| compound | space group | method | remark | result |
|---|---|---|---|---|
| Ni₆TiZn | Cmmm | SOGGA | - | volume 11.0 Å³ per atom |
| BrCl₄ISTl₂ | I4mm | DFT-PBEsol | without LO-TO splitting | highest zone-center phonon 330 cm⁻¹ |
| Ba4ZrSnO8 | Cmmm | PET-OMat-S (machine-learned potential) | - | bulk modulus 100 GPa |
| AlCa₂O₆Ta | Fm-3m | DFT-PBEsol | - | shear modulus (Hill average) 109.5 GPa; Young's modulus (Hill average) 275.1 GPa; elastic constant C11 346.9 GPa; elastic constant C12 108.3 GPa; elastic constant C44 103.5 GPa; highest zone-centre vibration of the computed cell 910.3 cm⁻¹ |
| Cu₂InO₄Sc | P2/m | mBJ | - | calculated band gap 1.62 eV |
| Au₂GeS₄Zn | I-42m | DFT-HSE06 | - | calculated band gap 0.70 eV |
| Ag₂Ti | P4/nmm | OFR2 | - | volume 16.8 Å³ per atom |
| LiSbSe₂ | R-3m | PET-OMat-S+D3(BJ) (machine-learned potential) | without LO-TO splitting | highest zone-center phonon 254 cm⁻¹ |